Simulation summary

Crystal; Case; Functional; Remark; Result
amorphous SiO2 with 4.1 Si-CH3 per nm²; etch step (*O)3Si(CH3) + HF(g) + H2O(g) → (*O)3SiF + CH4(g) + H2O(g) (HF replacing CH3, with H2O as the proton's relay), at the Si that starts bonded to O at 1.61, O at 1.64, O at 1.66 and C at 1.84 Å, whose 1.84 Å bond breaks, 1.45 nm² cell; r2SCAN+rVV10; "may include the release of crowding strain; one patch of a glass that a learned potential made; one site of one small amorphous model"; "highest occupied energy level of the slab relative to vacuum after the reaction step and removal of any gaseous product -7.38 eV; vacuum-referenced energy of the slab's lowest unoccupied state after reaction and desorption of any volatile product -1.38 eV; outward dipole difference per cell, μ_final − μ_initial, between the surfaces after and before the step, with any gaseous product desorbed -0.23 e Å"
cleavage of the Y–O bond by aqueous OH⁻ in the Y(OH)2(H2O)-OY(OH)2(H2O) cluster model of Y2O3; 3 further explicit waters, etchant at 1 mol/L, hydrolysis; ωB97M-V/SMD//B3LYP-D4; "this method missed its lab check; includes the metal's uptake of water; the metal may hold too few waters; forms with a further bridge, which can be much lower, were left out"; "Eel(reactant complex) − Eel(separated reactants) -176.5 kJ/mol; classical barrier height for Y–O bond rupture relative to separated reactants -134.7 kJ/mol; electronic energy ΔE of the product complex referenced to the free reactants -134.4 kJ/mol"
non-crystalline InGaZnO4 formed by cooling at 270 kelvin per picosecond; 24 Zn atoms, defect-free, quenched sample 7; LAK on r2SCAN geometries; "such values missed their lab check; a learned potential made the glass"; "all-site mean magnitude of C_Q (eQV_zz/h) for ⁶⁷Zn 19.5 MHz; mean zinc-67 quadrupolar coupling magnitude C_Q for the 15 atoms with 4 oxygen nearest neighbours 21.7 MHz; mean zinc-67 quadrupolar coupling magnitude C_Q for the 7 atoms with 5 oxygen nearest neighbours 14.3 MHz"
the aqueous equilibrium [FeF(H2O)5]⁺ + F⁻ ⇌ [FeF2(H2O)4] + H2O; -; ωB97M-V/SMD//B3LYP-D4 with no outer waters; "this method missed its lab check; the method's mean absolute error on like measurements is 8.1 log units"; "log₁₀ K_bind (25 °C) 12.9; standard Gibbs free energy change for the reaction at 25 °C -73.4 kJ/mol"
AlN(10-10) with one NH2 adsorbed at each top-layer Al site and one H at each top-layer N site; "Cl atom (in AlClH2N; bonded to Al; accepting 2 H bonds from N) of the adsorbed product of the step N-AlMeCl* + NH3 → N-AlCl(NH2)* + CH4 (earlier: AlMe2Cl monomer binds at N-H and loses Me as CH4), coverage 1.08 per nm²"; PBEsol ΔSCF on r2SCAN+rVV10 geometries; "not checked against measurements; the product may have lower forms"; core-level Cl 2p3/2 binding-energy shift (relative to Cl bonded to Al in gaseous AlMe2Cl) -2.03 eV
subsurface interstitial O under the Al-terminated γ-TiAl(110) surface; indices of the four-atom cell, 1.5 O atoms/nm², most stable site 2.15 to 5 Å deep; rev-vdW-DF2; this method missed its lab check on pure metals; "energy change on absorbing O from H2O(g) and releasing H2(g) (negative if energetically favourable) -1.27 eV; energy with respect to surface-adsorbed O 0.78 eV"
gaseous InMe2(dmae)⁻; doublet, rearranged, anion of: (2-dimethylaminoethoxo)dimethylindium; ωB97X-D3(BJ); the ion is at best metastable; "charge on the In atom from Hirshfeld population analysis (HPA) 0.20 e; spin population (Hirshfeld) of the indium atom 0.71"
slab model of the monoclinic ZrO2 (001) surface (P21/c, free-standing, 12 cation layers); bare; one-shot HSE06 on r2SCAN+rVV10 orbitals and geometries; "not checked against measurements; the k-mesh can miss a band edge"; bulk-referenced electron affinity (average of the two surfaces) 2.99 eV